{"compound": "silicon–cadmium neutral-atom pair in isolation", "system": "lowest electronic state found, relative to the separated-atom limit", "method": "scalar-relativistic PBE0", "remark": "not checked against measurements", "interatomic potential at 0.5 Å [eV]": 1252.2, "interatomic potential at 0.6 Å [eV]": 722.2, "interatomic potential at 0.7 Å [eV]": 445.6, "interatomic potential at 0.8 Å [eV]": 280.9, "interatomic potential at 0.9 Å [eV]": 172.5, "interatomic potential at 1 Å [eV]": 107.3}
{"compound": "ruthenium–xenon neutral-atom pair in isolation", "system": "lowest electronic state found, relative to the separated-atom limit", "method": "scalar-relativistic PBE0", "remark": "not checked against measurements", "interatomic potential at 0.8 Å [eV]": 662.7, "interatomic potential at 0.9 Å [eV]": 421.0, "interatomic potential at 1 Å [eV]": 273.9, "interatomic potential at 1.1 Å [eV]": 178.6, "interatomic potential at 1.2 Å [eV]": 117.4, "interatomic potential at 1.3 Å [eV]": 77.53}